Computed values

crystal, space group, case, functional, result, experimental value
Co2Ni6Cu2H5, Cmmm, -, DFT-r2SCAN, elastic shear modulus 82 GPa; E-modulus 215 GPa, -
Cs14(Te3)(PO4)4, P1, (011) surface, DFT-r2SCAN, surface formation energy 0.19 J/m², -
Sr3GaO2, No. 187, -, DFT-r2SCAN, E_form -1.90 eV/atom, -
AlTa3N6, No. 148, -, DFT-r2SCAN, average volume per atom 11.0 Å³ per atom, -
Ni3SnO5, No. 162, -, r2SCAN+U+rVV10, magnetization M 0.00 μB per atom, -
CuBi, No. 51, -, isotropic Eliashberg theory in PBEsol, isotropic Migdal–Eliashberg critical temperature 0.9 K, CuBi (phase not stated): superconducting temperature 1.33 K
Cs2ErInBr2Cl4, No. 128, -, r2SCAN+rVV10, D_calc 4.02 g/cm3; ΔE vs. competing phases 36 meV atom⁻¹, -
SrPtAs2O5, Cmc21, -, DFT-r2SCAN, D_calc 5.94 g/cm3; ΔE vs. competing phases 57 meV atom⁻¹; cohesive energy Ec 4.75 eV/atom, -
BaAgZnO3, No. 38, -, DFT-r2SCAN, D_calc 6.69 g/cm3; ΔE vs. competing phases 53 meV atom⁻¹; cohesive energy Ec 4.06 eV/atom; density of states at the Fermi energy 0.16 per eV per atom, -
Fe3O4, R-3m, -, DFT-r2SCAN, E_form -1.64 eV/atom, "Fe3O4 (magnetite, Fd-3m): formation enthalpy -1117.1 kJ/mol (298 K)"
Ba5Mo3Tc2O15, No. 166, -, DFT-r2SCAN, largest atom-resolved magnetic moment 1.33 Bohr magnetons; Js 0.00 T; absolute DOS spin polarization at EF 0.00 %, -
TmB12C2, No. 74, (0 1 0)-oriented surface, DFT-r2SCAN, surface formation energy 2.11 J/m², -
BaFe4As4, No. 123, -, DFT-PBEsol, magnetization M 0.00 μB per atom, -
BiAlO3, No. 19, -, DFT-r2SCAN, magnetization M 0.00 μB per atom, -
CdZnS2, No. 26, -, DFT-HSE06, computed band-gap energy 2.60 eV, -
MnBe3, Pm-3m, -, DFT-r2SCAN, magnetization M 0.00 μB per atom, -